We ran PBEsol on a neutral vacancy on the Ba sublattice in Ba₂LaNbO₆ (space group R3̄) (30-atom cell, from the pure elements) and found that its formation enthalpy is 7.7 eV.
When neutral antisite Sb on the Ga sublattice (site 5 of 5) in Ga₅Al₂As₄Sb₃ (space group P1) (42-atom cell, from the pure elements) is calculated with LDA (remark: doubtful: it includes the strain energy of another functional's geometry), the formation enthalpy is 1.8 eV.
We ran PBEsol on neutral antisite Ca on the Ba sublattice in BaCaCuBiO₅ (space group P4mm) (36-atom cell, from the pure elements) and found that its formation enthalpy is 0.2 eV.
We ran rev-vdW-DF2 on a neutral vacancy on the Y sublattice in Y₂Pt₂Bi (space group P4/mbm) (30-atom cell, from the pure elements) (remark: doubtful: it includes the strain energy of another functional's geometry) and found that its formation enthalpy is 4.1 eV.
We ran SevenNet-l3i5 (machine-learned potential) on neutral antisite Rh on the Pd sublattice (site 2 of 3) in Ca₄RhPd₃ (space group P4/mmm) (32-atom cell, from the pure elements) and found that its formation enthalpy is 0.5 eV.
We ran PBEsol on a neutral vacancy on the Mg sublattice (10-fold site) in Ba₂Mg₁₇ (space group R3̄m) (38-atom cell, Ba-rich) and found that its formation enthalpy is 0.9 eV.
When a neutral Nb vacancy (site 2 of 2) in HfNb2TiO8 (space group Pm) (24-atom cell, from the pure elements) is calculated with SOGGA (remark: doubtful: it includes the strain energy of another functional's geometry), the formation enthalpy is 4.9 eV.
We ran PBEsol on a neutral Al vacancy (site 2 of 3) in GaAlAs2 (space group P1) (24-atom cell, from the pure elements) (remark: doubtful) and found that its formation enthalpy is 3.6 eV.
When the neutral O interstitial in Hf₆NbC₇ (space group R3̄m) (42-atom cell, from the pure elements) is calculated with r2SCAN (remark: doubtful), the formation enthalpy is 1.0 eV.
We ran GAM on a neutral vacancy on the P sublattice in Pd₈Zn₂P (space group P4/mmm) (44-atom cell, from the pure elements) (remark: doubtful: it includes the strain energy of another functional's geometry) and found that its formation enthalpy is 2.9 eV.
We ran PBEsol on a neutral Pt vacancy (site 1 of 3) in WPt5 (space group Cmmm) (36-atom cell, Pt-rich) and found that its formation enthalpy is 1.2 eV.
When a neutral vacancy on the Ga sublattice (site 1 of 6) in Ga₄AsSb₃ (space group Cm) (32-atom cell, from the pure elements) is calculated with r2SCAN+D3(BJ) (remark: doubtful: it includes the strain energy of another functional's geometry), the formation enthalpy is 2.6 eV.